Calculated properties

* Na2CuBr4 (Cmmm): PBEsol lowest zone-center optical phonon frequency (negative if imaginary) -54.70 cm^-1
* Na3CrO4 (I-42m): SevenNet-0 (machine-learned potential) lowest zone-center optical phonon frequency (negative if imaginary) 118.1 cm^-1
* Au3Ag6In2 (C2/m): PBEsol lowest zone-center optical phonon frequency (negative if imaginary) 42.53 cm^-1
* rhombohedral Ca2Au3P (#166): PET-OMat-S (machine-learned potential) lowest zone-center optical phonon frequency (negative if imaginary) 12.67 cm^-1
* monoclinic Sc4SnBiTe2 (#10): MACE-MPA-0 (machine-learned potential) lowest zone-center optical phonon frequency (negative if imaginary) 54.78 cm^-1
* rhombohedral cesium cyanide (CsCN) (#160): PET-OMat-S (machine-learned potential) lowest zone-center optical phonon frequency (negative if imaginary) 89.92 cm^-1
* tetragonal Ca2CoO3Br (#129): rVV10 lowest zone-center optical phonon frequency (negative if imaginary) 46.59 cm^-1
* tetragonal ordered ZnSe0.2Te0.8 (#82): Stillinger-Weber (force field) lowest zone-center optical phonon frequency (negative if imaginary) 82.43 cm^-1
* monoclinic RbKS5 (#8): MACE-MPA-0 (machine-learned potential) lowest zone-center optical phonon frequency (negative if imaginary) 38.68 cm^-1
* tetragonal Na2InAlS4 (#82): PET-OMat-S (machine-learned potential) lowest zone-center optical phonon frequency (negative if imaginary) 84.97 cm^-1
* tetragonal Hf2Cu2PbSiAs2 (#115): PET-OMat-S (machine-learned potential) lowest zone-center optical phonon frequency (negative if imaginary) 47.84 cm^-1
* Nb3ZnIn2 (P4/mmm): PBEsol lowest zone-center optical phonon frequency (negative if imaginary) 75.41 cm^-1
* ScTi2InN (P4/mmm): PET-OMat-S (machine-learned potential) lowest zone-center optical phonon frequency (negative if imaginary) 139.0 cm^-1
* orthorhombic LaGaPBi (#20): PET-MAD-S 1.6 (machine-learned potential) lowest zone-center optical phonon frequency (negative if imaginary) 31.09 cm^-1
* monoclinic Ca2Y3ScO8 (#8): MACE-MPA-0 (machine-learned potential) lowest zone-center optical phonon frequency (negative if imaginary) 30.56 cm^-1
* monoclinic NaHgS (#12): PBEsol lowest zone-center optical phonon frequency (negative if imaginary) 47.91 cm^-1, ε_∞ (isotropic average) 5.861, orientationally averaged refractive index in the long-wavelength limit 2.421